hydrogen interstitial near the heterointerface of an amorphous HfO2 film on amorphous SiO2 (5.5 Å inside a-HfO2 from interface 2, coordinated by 1 O (q = +2) or 3 Hf (q = -1)) was studied in r2SCAN (remark: one site in one model; the H stays a proton, with its electrons on the stack's own atoms; a charge may be bound only by the small cell; the same calculation in HSE06 missed its lab check), where its effective correlation energy U (negative for negative-U behavior), charge state +1 equals 5.89 eV.